Computed values

Within DFT (LDA), trigonal Pb2CGe (P3m1) (remark: doubtful: it includes the strain energy of another functional's geometry) is found to have a formation energy from the elements of 1.1 eV per atom. Within DFT (PBE), Cd4Mn2S3Se3 (P3m1) (remark: doubtful: it includes the strain energy of another functional's geometry) is found to have a formation energy from the elements of -0.7 eV per atom. Within DFT (PBEsol), trigonal In3Ga2AlSb6 (P3m1) (P3m1 chemical order, 12% hetero-pairs) is found to have a formation energy from the elements of -0.1 eV per atom. orthorhombic PbGa2O4 (Ama2) was studied in DFT (PBE), where its formation energy from the elements equals -1.7 eV per atom.